First-principles data

Task: estimate the DFT-r2SCAN result for loellingite iron diarsenide.
Answer: net spin moment 0.00 μB per atom

Q: What does DFT-HSE06 give for Mg3As2I12 in P2?
A: The mean atomic volume is 40.8 Å3/atom.

Task: estimate the Boltzmann equation in PET-OMat, on a structure that the potential relaxed and DFT didn't result for Mg4VO5 in R-3m (temperature: 300) (remark: without scattering by spins).
Answer: mean LTC at room temperature (phonon Boltzmann equation, machine-learned force field) 20.21 W/(m·K), MLIP-BTE lattice thermal conductivity κ_L in the best-conducting direction at room temperature 22.59 W/(m·K), smallest eigenvalue of κ_lat (ML potential, phonon BTE, T = 300 K) 15.44 W/(m·K), κ_L anisotropy (max/min) at room temperature from the phonon BTE with an ML potential 1.46, κ_L,avg (300 K, isotopically pure, BTE, MLIP) 21.48 W/(m·K) and BTE-calculated a-axis lattice thermal conductivity κ_L at room temperature using a machine learning potential (MLP) 22.59 W/(m·K)

Q: What does Boltzmann equation in PET-MAD, on a structure that the potential relaxed and DFT didn't give for PtSnSe in Pca2_1 (temperature: 300)?
A: The mean LTC at room temperature (phonon Boltzmann equation, machine-learned force field) is 11.72 W/(m·K), the MLIP-BTE lattice thermal conductivity κ_L in the best-conducting direction at room temperature is 12.33 W/(m·K), the smallest eigenvalue of κ_lat (ML potential, phonon BTE, T = 300 K) is 10.55 W/(m·K), the κ_L anisotropy (max/min) at room temperature from the phonon BTE with an ML potential is 1.17, the κ_L,avg (300 K, isotopically pure, BTE, MLIP) is 11.96 W/(m·K) and the mean relative phonon linewidth at room temperature (BTE, machine-learning potential) is 0.44 %.